1. LiMgAg2Au3 (C2): r2SCAN ⟨d$_{NN}$⟩ (Li site, 20-fold coordination) 3.406 Å